First-principles data

According to r2SCAN, the (301) surface of NaGaTe2 (I4/mcm) (remark: perhaps lowered by a distortion) has a surface formation energy of 0.25 J m⁻². According to HSE06, Ga4GeSb2Te (I-4) (temperature: 300, grain: 20) has a κ_ph at 300 K along the most thermally conductive direction, from the BTE at the HSE06 level of 13.56 W/(m·K), a mean phonon thermal conductivity κ_ph at 300 K for isotopically pure material (Boltzmann transport, HSE06) of 13.26 W/(m·K), a four-phonon scattering fraction for heat-carrying phonons at 300 K (BTE, HSE06) of 9.4 %, a κ-weighted median phonon MFP (HSE06, BTE, 300 K) of 131.7 nm, a κ_ph(300 K) along a from HSE06 Boltzmann transport calculations of 13.56 W/(m·K) and a κ_ph,b (300 K, HSE06 BTE) of 13.56 W/(m·K). According to r²SCAN+rVV10, Reuss's bound at 300 K, ZrOTe (P4/nmm) has a bulk modulus in the Reuss approximation at T = 300 K from the r2SCAN meta-GGA of 34.1 GPa. At the r2SCAN level, the (10-13) surface plane of MnRu3 (P63/mmc) shows a work function of 4.39 eV.